Simulation summary

| Formula | Space group | System | measured | Theory | Remark | Formation energy [eV/atom] |
|---|---|---|---|---|---|---|
| trigonal Al4NP2Sb | P3m1 | - | - | r2SCAN | - | -0.47 |
| orthorhombic MgCuAgI4 | Ama2 | - | - | MS2 | doubtful: it includes the strain energy of another functional's geometry | -0.60 |
| hexagonal ZrAgAl | P-62m | - | - | HSE06 | - | -0.26 |
| Ca3Al3Ge2NbO14 | P321 | - | - | PBEsol | - | -2.79 |
| monoclinic Ru4Rh3Co | Pm | - | - | r2SCAN | doubtful: it includes the strain energy of another functional's geometry | 0.06 |
| Hg2PbSiAs4 | I-42m | - | - | SCAN | doubtful: it includes the strain energy of another functional's geometry | 0.06 |
| orthorhombic SrScS2 | Imma | ordered, space group C2/m | - | AM05 | doubtful: it includes the strain energy of another functional's geometry | -1.83 |
| hexagonal C40 TiSi2 | - | - | TiSi2 (orthorhombic, Fddd): formation enthalpy = -42.9 kcal/mol, or -0.62 eV/atom | SCAN | doubtful: it includes the strain energy of another functional's geometry | -0.50 |
| tetragonal V5W3Pd4 | I4mm | ordered, space group I4mm, 50% unlike pairs | - | PBEsol | - | -0.05 |
| monoclinic Cs4CdZnGe2 | C2/m | - | - | MACE-MPA-0 (machine-learned potential) | - | -0.08 |
| AuInSnTe4 | I-4 | - | - | HSE06 | - | -0.28 |
| tetragonal Hf5Ir4Co | P4/mmm | - | - | r2SCAN | not the ground state | -0.90 |
| monoclinic Li4Sc3InTe8 | C2/m | - | - | MS1 | doubtful: it includes the strain energy of another functional's geometry | -1.06 |
| Cs3NaS4 | Immm | - | - | PBEsol | - | -0.93 |
| C22H25Br2NO2S2Si | P-1 | - | - | MACE-MPA-0+D3(BJ) (machine-learned potential) | - | -0.23 |
| CsCl-type LaIn | Pm-3m | - | - | PBEsol | - | -0.53 |
| orthorhombic Co2BC3 | Fmmm | - | - | r2SCAN | doubtful | 0.31 |
| rhombohedral Sc4Co3 | R-3m | - | - | r2SCAN | - | -0.16 |
| tetragonal Ag2CuSn | P4/mmm | - | - | PBEsol | - | 0.03 |
| trigonal In2AlP2As | P3m1 | - | - | LAK | doubtful: it includes the strain energy of another functional's geometry | -0.49 |
| Hf4ZnC3 | P63/mmc | - | - | PBEsol | - | -0.83 |
| rhombohedral AuGaSe2 | R-3m | - | - | PBEsol | - | -0.23 |
| trigonal Pb3Ag2Zn2P4 | P-3m1 | - | - | r2SCAN | - | -0.02 |
| BiSbSe4 | C2/m | - | - | BEEF-vdW | doubtful: it includes the strain energy of another functional's geometry | -0.15 |